ZrCuGa (No. 216), Ti_{Zr} center, 1 out of 8 by DFT (r2SCAN) -> substitution energy 0.6 eV
HfTi₂GeO₈ (No. 25), Si_{Ge} center, 1 out of 4 by DFT (r2SCAN) -> substitution energy -2.7 eV
stannite Cu2ZnGeSe4 (I-42m), Ta substituting for Cu, 1 in 8 by r2SCAN+SOC (remark: doubtful: it includes the strain energy of another functional's geometry) -> substitution energy 1.8 eV
RaSrHfSnO₆ (No. 216), Cs_{Ra} center, 1 out of 4 by DFT-PBEsol -> substitution energy 4.8 eV
K2NaZnF6 (I4/m), Sr substituting for K, 1 in 6 by DFT-PBEsol -> substitution energy -5.8 eV
K₃TaSeTe₃ (No. 160), Bi_{Te} center, 1 out of 12 by DFT (LDA) (remark: doubtful: it includes the strain energy of another functional's geometry) -> substitution energy 2.3 eV
Ti₆AuGa₅ (No. 71), Ta_{Ti} center (next to 2 Au, 6 Ga and 4 Ti), 1 out of 18 by DFT-PBEsol -> substitution energy 0.6 eV
Mn2Au3Al (P4mm), Cd substituting for Au (next to 4 Al, 1 Au and 5 Mn), 1 in 12 by PET-OMat-S (machine-learned potential) -> substitution energy 1.0 eV
PtNi3Cu2Al4 (P3m1), Ga substituting for Al (next to 3 Al, 2 Ni and 3 Pt), 1 in 16 by DFT (r2SCAN) -> substitution energy 0.4 eV
Cd₃Zn₄O₇ (No. 8), Ga_{Zn} center (site 1 of 4), 1 out of 12 by DFT-PBEsol -> substitution energy -0.9 eV
Cd₂Hg₄ZnTe₇ (No. 8), Sb_{Te} center (site 4 of 7), 1 out of 21 by DFT (r2SCAN) -> substitution energy 1.6 eV
kutnahorite (CaMnC₂O₆), Bi_{Mn} center, 1 out of 4 by hybrid DFT (HSE06) (remark: doubtful: it includes the strain energy of another functional's geometry) -> substitution energy 5.0 eV